DFT results

Mo(110)-(2×1) with 0.5 ML of O in threefold hollow sites, C atom (in C4H10AlO; bonded to 3 H and C; one of 2 alike) of reacted AlMe2(OiPr) (split into C4H10AlO (on Mo and O) and CH3 (on Mo)), coverage 0.89 per nm² by r2SCAN ΔSCF on r2SCAN+rVV10 geometries (remark: its lab check passed, but had no case like this; other products may be lower; the hole is probably overscreened in this small cell) => core-level C 1s binding energy (from the Fermi level, calibrated to one measured line) 285.13 eV
gaseous NbF4(NHMe), name: tetrafluoro(methylamido)niobium by r2SCAN-D4//ωB97X-D3(BJ) (remark: not checked against measurements; the ion is at best metastable) => adiabatic ionization energy 9.05 eV
amorphous Ga-Zn oxide (Ga:Zn = 1:2), O vacancy (charge +1; the missing O was bonded to 2 Ga and 1 Zn; nearest metals Zn at 1.8 Å, Ga at 1.9 Å, Ga at 2.3 Å, Zn at 2.8 Å and Ga at 3.4 Å) by HSE06 on r2SCAN geometries (remark: not checked against measurements; a learned potential made the glass; it may ionize in a larger cell; this form is never the stable one in HSE06) => standard deviation of the whole ESR pattern from In, Ga and H hyperfine splittings 60.6 mT, standard deviation of the whole ESR pattern from In, Ga and H hyperfine splittings (without the nucleus that adds most) 3.2 mT, participation ratio of the spin (as a share of a cell of about 160 atoms) 0.044
clean W(110), reaction Hf(MeCp)2Me(OMe) → Hf(MeCp)2(OMe)* + Me* (Hf(MeCp)2Me(OMe) = methoxo(methyl)bis(methylcyclopentadienyl)hafnium) at a full inhibitor layer of acetic acid (bound by AcOH → C2H3O2* + ½ H2; 7.4 per nm²), 1.48 nm² cell by optB88-vdW//r2SCAN+rVV10 (remark: not checked against measurements; from a constrained structure, not a true saddle; its electronic state is in doubt) => activation barrier (from the adsorbed state) 7.12 eV
amorphous HfO2 with 6.7 F per nm², reaction Hf* + 4 F* + 4 HI(g) → Hf vacancy + HfI4(g) + 4 HF(g) at a top Hf atom (originally bonded to 5 F and 1 O), 1.19 nm² cell by RPBE//r2SCAN+rVV10 (remark: r2SCAN+rVV10 missed its lab check on which materials etch; one patch of a glass that a learned potential made; the surface is metastable, as it has a lower form) => overall reaction energy per atom removed 3.00 eV
amorphous Si3N4 with 4.3×10¹⁴ cm⁻² NH2 and 4.3×10¹⁴ cm⁻² NH, MoCl5 adsorbed on a full inhibitor layer of CF3C2H4SH (bound by CF3C2H4SH + NH2* → C3H4SF3* + NH3; 3.4 per nm²), 1.16 nm² cell by r2SCAN+rVV10 (remark: one patch of a glass that a learned potential made; the slab has a lower form) => shortest distance from the molecule's Mo to an inhibitor's F 3.01 Å, height of the precursor's Mo above the undisturbed layer's top heavy atom 0.5 Å, net Bader charge of the adsorbed molecule 0.01 e
non-crystalline In–Ga–Zn oxide with [In]:[Ga]:[Zn] = 1:4:1, O atom (bonded to 1 In and 2 Ga; 3.13 Å from the defect) at an O vacancy holding one H (charge +1; as H on metal; the missing O was bonded to 1 In and 2 Ga; nearest metals Zn at 2.0 Å, In at 2.3 Å, Ga at 2.7 Å, Ga at 3.1 Å and Ga at 3.4 Å) by r2SCAN meta-GGA (remark: not checked against measurements; a learned potential made the glass; includes a lasting rearrangement of the glass; without the cell's charged background, about 0.2 eV higher per unit of positive charge; with the core hole its sign may differ) => initial-state O 1s binding-energy shift (relative to its element's mean in the defect-free film) -0.12 eV, initial-state O 1s binding-energy shift (relative to the same atom without the defect) -0.38 eV
Ir_4 cluster on low-cristobalite SiO2(101) with 4.9 single silanol groups per square nanometre, lowest flat-lying form by r2SCAN+rVV10 (remark: may include a change of the surface itself; the flat form isn't level) => shortest Ir-Ir distance within the cluster 2.28 Å, shortest distance to a surface O atom 2.14 Å, net Bader charge on the cluster -0.02 e, net Hirshfeld spin moment on the cluster 1.9 μB, adhesion energy against the free cluster frozen in this shape (positive if bound) 1.80 eV